| Crystal | Case | Functional | Remark | Gibbs energy of the product complex relative to the separated reactants (25 °C) [kJ/mol] |
|---|---|---|---|---|
| the aqueous cleavage of the Zr-O bond of Zr(OH)3-OZr(OH)3 (a cluster model of ZrO2) by F⁻ | 1 further explicit water, etchant at 1 mol/L, a path on which the metal first binds the new group | LC-ωPBE-D3(BJ)/SMD//B3LYP-D4 | this method missed its lab check; includes the metal's uptake of water; the metal may hold too few waters; with so few waters the separated reactants lie too high, so the etchant seems too reactive; forms with a further bridge, which can be much lower, were left out | -34.8 |
| reaction Si(SiH3)F2-SiH3 + HF2⁻ (Si-Si cleavage, aqueous, Si cluster model) | 4 further explicit waters, etchant at 1 mol/L, associative path | PBE0-D3(BJ)/SMD//B3LYP-D4 | this method missed its lab check | -109.3 |
| aqueous cleavage of the Si-Si bond of SiH(NH2)2-SiH3 (a cluster model of silicon-rich nitride) by F⁻ | 3 further explicit waters, etchant at 1 mol/L, associative path | ωB97M-V/C-PCM//B3LYP-D4 | this method missed its lab check | -76.6 |
| rupture of the Si–N linkage of Si(NH2)3–NH2 (a molecular model of silicon nitride) on reaction with the F⁻ ion in water | 1 further explicit water, etchant at 1 mol/L, associative path | ωB97M-V/C-PCM//B3LYP-D4 | this method missed its lab check; with so few waters the separated reactants lie too high, so the etchant seems too reactive | -20.4 |
| Sn-O bond-breaking reaction in wet etching of Sn silicate by aqueous HF (cluster model SnF3-OSi(OH)3) | 3 further explicit waters, etchant at 1 mol/L, a path on which the metal first binds the new group | LC-ωPBE-D3(BJ)/SMD//B3LYP-D4 | this method missed its lab check; includes the metal's uptake of water; the metal may hold too few waters; forms with a further bridge, which can be much lower, were left out | -121.5 |
| the aqueous cleavage of the Zn-O bond of Zn(OH)(H2O)2-OSn(OH)3 (a cluster model of an oxide of In, Ga, Zn or Sn, such as IGZO or ITO) by oxalic acid | 3 further explicit waters, etchant at 1 mol/L, a path on which the metal first binds the new group | LC-ωPBE-D3(BJ)/SMD//B3LYP-D4 | this method missed its lab check; includes the metal's uptake of water; the metal may hold too few waters; forms with a further bridge, which can be much lower, were left out | -152.5 |
| aqueous etch step in which HF plus H3O⁺ breaks the Si-O bond of Si(OH)F2-OH | 3 further explicit waters, etchant at 1 mol/L, its parts already together, associative path | ωB97M-V/C-PCM//B3LYP-D4 | this method missed its lab check | 10.8 |
| splitting of the Si–Si bond of the Si model cluster SiH3-SiH3 on reaction with the OH⁻ anion under aqueous conditions | 4 further explicit waters, etchant at 1 mol/L, associative path | ωB97M-V/SMD//B3LYP-D4 | this method missed its lab check | -84.4 |